DFT results

formula & system & method & remark & result \\
\hline
bixbyite yttrium sesquioxide & Bi-for-Y substitution, Y sublattice position coordinated by 6 O atoms, mean separation 2.28 Å, total spin magnetization 0 μB (charge state 0), 1 μB (charge state -1) & DD-r2SCAN & one charge is never the lowest (negative U); such barriers missed their lab check, and real ones can be far lower & height of the crossing point above the initial-state minimum in the configuration coordinate diagram, electron capture at q = 0 0.01 eV; E_b (Marcus), electron capture, q = 0 0.00 eV \\
isolated Mg adatom on hydroxylated α-Al2O3(0001) with 15.3 bridging OH per nm² & prior to any reaction with the substrate & HSE06+D3(BJ)//r2SCAN+rVV10 & the same calculation in r2SCAN+rVV10 missed its lab check & −E_ads, relative to the free atom (positive for stable adsorption) 0.58 eV \\
amorphous In-Ga-Zn oxide (In:Ga:Zn = 5:1:3) & In atom (bonded to 5 O; 3.75 Å from the defect) at an O vacancy (charge +2; the missing O was bonded to 1 In and 3 Zn; nearest metals Zn at 2.2 Å, In at 2.2 Å, Zn at 2.3 Å, Zn at 2.3 Å and In at 2.8 Å) & HSE06 on r2SCAN geometries & such values missed their lab check, which had only other elements; a learned potential made the glass & QCC C_Q for In-115 -143 MHz \\
adsorbate-free hexagonal-phase La2O3(0001) & ordered monolayer of the carboxylic acid C11H5F17O2 (R-COOH → RCOO* + H*, R = 1H,1H,2H,2H-perfluorodecyl, H* on a surface anion), grafting density 3.74 molecules/nm², 2 per simulation cell & rev-vdW-DF2 & this kind of calculation missed its lab check; such tilts were far too large; includes a rearrangement of the surface & mean tilt angle θ of the tails relative to the surface normal 17 deg \\